With r2SCAN, we obtain for RuAl (space group Pm-3m, no. 221) ([110] tensile deformation with full transverse and shear relaxation) (remark: not checked against measurements; run without spin, though a magnetic state lies lower at the highest stress; approximate; only a few wavevectors were tested) a critical true stress σ_c (phonon instability occurs first) of 33.8 GPa and an engineering strain at which the crystal first becomes unstable in tension of 16.3 %. Calculations on Cu (space group Fm-3m, no. 225) (relaxed [111] tensile loading at a fixed hydrostatic pressure of 8 GPa, with the pressurized crystal as the stress and strain reference) with r2SCAN (remark: not checked against measurements; approximate; only a few wavevectors were tested) yield a true stress at the onset of the first instability (elastic) of 23.4 GPa and an engineering strain at which the crystal first becomes unstable in tension of 11.2 %. With r2SCAN, we obtain for Ir (space group Fm-3m, no. 225) (shear plane (111), shear direction [1-10], remaining stresses zero) (remark: not checked against measurements; approximate; only a few wavevectors were tested) a critical true stress σ_c (phonon instability occurs first) of 21.1 GPa and a γ_eng at first instability of 11.9 %.